[LAK] cubic Li2PdSb [#216], relaxed using the r2SCAN functional: ρλ at constant λ = 11.7 ×10⁻¹⁶ Ω m²
[r²SCAN + SOC] filled β-Mn-type Mo3Re2C, relaxed using the r2SCAN functional: ρλ at constant λ = 22.5 ×10⁻¹⁶ Ω m²
[PBEsol] hexagonal HfNiGa [#189], relaxed using the r2SCAN functional: product of bulk resistivity and electron mean free path for current along a, with constant mean free path = 256 ×10⁻¹⁶ Ω m², resistivity–mean free path product for transport along c, constant-λ approximation = 8.92 ×10⁻¹⁶ Ω m², ρ0λ from the directionally averaged conductivity in the constant-mean-free-path approximation = 25.0 ×10⁻¹⁶ Ω m²
[r²SCAN] BaAu5 [P6/mmm], r2SCAN structure: product of bulk resistivity and electron mean free path for current along a, with constant mean free path = 18.0 ×10⁻¹⁶ Ω m², resistivity–mean free path product for transport along c, constant-λ approximation = 8.96 ×10⁻¹⁶ Ω m², ρ0λ from the directionally averaged conductivity in the constant-mean-free-path approximation = 13.5 ×10⁻¹⁶ Ω m²
[HSE06] CrB-type VB [Cmcm], r2SCAN structure, axes c < a < b: product of bulk resistivity and electron mean free path for current along a, with constant mean free path = 19.6 ×10⁻¹⁶ Ω m², ρλ along the b axis at constant λ = 13.2 ×10⁻¹⁶ Ω m², resistivity–mean free path product for transport along c, constant-λ approximation = 12.5 ×10⁻¹⁶ Ω m², ρ0λ from the directionally averaged conductivity in the constant-mean-free-path approximation = 14.5 ×10⁻¹⁶ Ω m²
[HSE06] C15 Al2Y (remark: not checked against measurements): ρλ at constant λ = 18.2 ×10⁻¹⁶ Ω m²
[LAK] CsCl-type LuPd, relaxed using the r2SCAN functional: ρλ at constant λ = 8.40 ×10⁻¹⁶ Ω m²
[r²SCAN + SOC] tetragonal Zr2Sb [#139], relaxed using the r2SCAN functional: product of bulk resistivity and electron mean free path for current along a, with constant mean free path = 14.3 ×10⁻¹⁶ Ω m², resistivity–mean free path product for transport along c, constant-λ approximation = 31.4 ×10⁻¹⁶ Ω m², ρ0λ from the directionally averaged conductivity in the constant-mean-free-path approximation = 17.4 ×10⁻¹⁶ Ω m²
[LAK] epsilon-Au3In, r2SCAN-optimized geometry with lattice parameters a < c < b: product of bulk resistivity and electron mean free path for current along a, with constant mean free path = 8.46 ×10⁻¹⁶ Ω m², ρλ along the b axis at constant λ = 9.28 ×10⁻¹⁶ Ω m², resistivity–mean free path product for transport along c, constant-λ approximation = 10.5 ×10⁻¹⁶ Ω m², ρ0λ from the directionally averaged conductivity in the constant-mean-free-path approximation = 9.34 ×10⁻¹⁶ Ω m²
[LAK] cubic PtIn2 [#225], relaxed using the r2SCAN functional: ρλ at constant λ = 9.58 ×10⁻¹⁶ Ω m²
[r²SCAN] tetragonal Pd5TlSe [#123], relaxed using the r2SCAN functional: product of bulk resistivity and electron mean free path for current along a, with constant mean free path = 19.4 ×10⁻¹⁶ Ω m², resistivity–mean free path product for transport along c, constant-λ approximation = 19.3 ×10⁻¹⁶ Ω m², ρ0λ from the directionally averaged conductivity in the constant-mean-free-path approximation = 19.3 ×10⁻¹⁶ Ω m²
[r²SCAN] CsCl-type HfRh, relaxed using the r2SCAN functional (remark: the lattice has imaginary phonons at 295 K in one or more functionals): ρλ at constant λ = 6.21 ×10⁻¹⁶ Ω m²
[RPBE] ZrSi2-type hafnium disilicide (remark: not checked against measurements): product of bulk resistivity and electron mean free path for current along a, with constant mean free path = 19.1 ×10⁻¹⁶ Ω m², ρλ along the b axis at constant λ = 39.4 ×10⁻¹⁶ Ω m², resistivity–mean free path product for transport along c, constant-λ approximation = 16.1 ×10⁻¹⁶ Ω m², direction-averaged ρ₀λ product (constant mean free path approximation) = 21.4 ×10⁻¹⁶ Ω m²
[r²SCAN + SOC] ScRh3B [Pm-3m], r2SCAN structure: ρλ at constant λ = 12.5 ×10⁻¹⁶ Ω m²
[LAK] orthorhombic Ba2Bi3 [#71], r2SCAN-optimized geometry with lattice parameters a < b < c (remark: without dispersion, so weakly bound layers or chains may lie too far apart): product of bulk resistivity and electron mean free path for current along a, with constant mean free path = 36.3 ×10⁻¹⁶ Ω m², ρλ along the b axis at constant λ = 12.6 ×10⁻¹⁶ Ω m², resistivity–mean free path product for transport along c, constant-λ approximation = 176 ×10⁻¹⁶ Ω m², ρ0λ from the directionally averaged conductivity in the constant-mean-free-path approximation = 26.6 ×10⁻¹⁶ Ω m²
[r²SCAN] B20 RhSi [P213], r2SCAN structure: ρλ at constant λ = 76.5 ×10⁻¹⁶ Ω m²
[LAK] Hf3Te2 [I4/mmm], r2SCAN structure (remark: without dispersion, so weakly bound layers or chains may lie too far apart): product of bulk resistivity and electron mean free path for current along a, with constant mean free path = 19.6 ×10⁻¹⁶ Ω m², resistivity–mean free path product for transport along c, constant-λ approximation = 244 ×10⁻¹⁶ Ω m², ρ0λ from the directionally averaged conductivity in the constant-mean-free-path approximation = 28.2 ×10⁻¹⁶ Ω m²
[PBEsol] orthorhombic Mg2Cu [#70], a shortest, b intermediate, c longest (remark: not checked against measurements): product of bulk resistivity and electron mean free path for current along a, with constant mean free path = 11.5 ×10⁻¹⁶ Ω m², ρλ along the b axis at constant λ = 12.9 ×10⁻¹⁶ Ω m², resistivity–mean free path product for transport along c, constant-λ approximation = 15.9 ×10⁻¹⁶ Ω m², direction-averaged ρ₀λ product (constant mean free path approximation) = 13.2 ×10⁻¹⁶ Ω m²
[PBEsol] cubic triplatinum tetroxide [#223], relaxed using the r2SCAN functional: ρλ at constant λ = 16.8 ×10⁻¹⁶ Ω m²
[r²SCAN] orthorhombic Y5Pd2In4 [#55], r²SCAN meta-GGA geometry, axes labelled b, a, c from longest to shortest: product of bulk resistivity and electron mean free path for current along a, with constant mean free path = 27.9 ×10⁻¹⁶ Ω m², ρλ along the b axis at constant λ = 46.5 ×10⁻¹⁶ Ω m², resistivity–mean free path product for transport along c, constant-λ approximation = 14.8 ×10⁻¹⁶ Ω m², ρ0λ from the directionally averaged conductivity in the constant-mean-free-path approximation = 24.0 ×10⁻¹⁶ Ω m²
[PBEsol] cubic YPb3 [#221], relaxed using the r2SCAN functional: ρλ at constant λ = 10.2 ×10⁻¹⁶ Ω m²
[r²SCAN + SOC] 6R-calcium disilicide (remark: not checked against measurements): product of bulk resistivity and electron mean free path for current along a, with constant mean free path = 37.6 ×10⁻¹⁶ Ω m², resistivity–mean free path product for transport along c, constant-λ approximation = 78.0 ×10⁻¹⁶ Ω m², direction-averaged ρ₀λ product (constant mean free path approximation) = 45.5 ×10⁻¹⁶ Ω m²
[HSE06] orthorhombic NbPSe [#71], r2SCAN-optimized geometry with lattice parameters a < b < c: product of bulk resistivity and electron mean free path for current along a, with constant mean free path = 25.4 ×10⁻¹⁶ Ω m², ρλ along the b axis at constant λ = 22.9 ×10⁻¹⁶ Ω m², resistivity–mean free path product for transport along c, constant-λ approximation = 60.0 ×10⁻¹⁶ Ω m², ρ0λ from the directionally averaged conductivity in the constant-mean-free-path approximation = 30.1 ×10⁻¹⁶ Ω m²
[PBEsol] Ta5B6 [Cmmm], r2SCAN structure, axes a < c < b: product of bulk resistivity and electron mean free path for current along a, with constant mean free path = 11.7 ×10⁻¹⁶ Ω m², ρλ along the b axis at constant λ = 12.8 ×10⁻¹⁶ Ω m², resistivity–mean free path product for transport along c, constant-λ approximation = 13.7 ×10⁻¹⁶ Ω m², ρ0λ from the directionally averaged conductivity in the constant-mean-free-path approximation = 12.7 ×10⁻¹⁶ Ω m²